| compound | system | theory | remark | O 1s BE shift (initial state only) vs. mean O BE of the defect-free film [eV] | initial-state contribution to the O 1s binding energy shift, referenced to the same atom with no defect present [eV] |
|---|---|---|---|---|---|
| amorphous InGaZnO4 (cooled at 270 K/ps) | O atom (bonded to 2 Ga and 1 Zn; 3.14 Å from the defect) at an O vacancy holding one H (charge +1; as H on metal; the missing O was bonded to 2 In and 2 Zn; nearest metals Zn at 2.0 Å, Zn at 2.0 Å, In at 2.1 Å, Zn at 3.2 Å and Ga at 3.3 Å) | DFT-r2SCAN | not checked against measurements; a learned potential made the glass; includes a lasting rearrangement of the glass; without the cell's charged background, about 0.2 eV higher per unit of positive charge; with the core hole its sign may differ | 0.08 | -0.09 |